Cu3Ge (space group Pm-3m), (311) surface, 5.5 Å film; HSE06; near-Fermi-level density of states (DOS, window half-width ≈ 0.2 eV) 0.252 states/eV per atom
Hf-Pd-Au compound HfPd$_{2}$Au (space group P4/mmm); LDA (VWN); near-Fermi-level density of states (DOS, window half-width ≈ 0.2 eV) 0.337 states/eV per atom; mean Fermi speed 5.998 10⁵ m/s